Calculated properties

Ba2HgO3 (P-6m2, No. 187) by HSE06 → calculated least direct gap 3.45 eV
NaCrSe2 (R-3m, No. 166) by HSE06 → calculated least direct gap 2.07 eV